First-principles data

bcc Fe(001) surface (Im-3m), 11.2 Å thick film
functional: DFT-PBE
density of states within about 0.2 eV of the Fermi level: 1.279 states/eV per atom
spin polarisation near the Fermi level: -7.52 %
largest spin moment on one atom: 2.826 μB

monoclinic Hf3TaSSe7 (Cm), nanosheet, thickness of 2 layers
functional: DFT-PBE
density of states within about 0.2 eV of the Fermi level: 0.318 states/eV per atom

rhombohedral Ti3NbN4(11-20) surface (R-3m), 7.4 Å thick film
functional: DFT (LDA)
density of states within about 0.2 eV of the Fermi level: 0.546 states/eV per atom

orthorhombic TaNb3S8(100) surface (Cmmm), 12.7 Å thick film
functional: DFT-PBEsol
density of states within about 0.2 eV of the Fermi level: 0.555 states/eV per atom